Computed values

Formula, Space group, System, Theory, Result
NbWMoS6, P3m1, +3% uniaxial strain along [11-20], r2SCAN+D3(BJ), length of lattice vector a 3.227 angstrom; c lattice constant 18.16 angstrom; D_calc 5.625 g cm⁻³; average nearest-neighbour interatomic distance 2.416 angstrom; smallest first-neighbour distance of sulfur 2.401 angstrom; largest S–ligand distance in the first coordination shell 2.461 angstrom
Ba2SiS4, Ama2, on the lattice of Sr2SiS4, DFT (LDA), effective mass of electrons 0.89 mₑ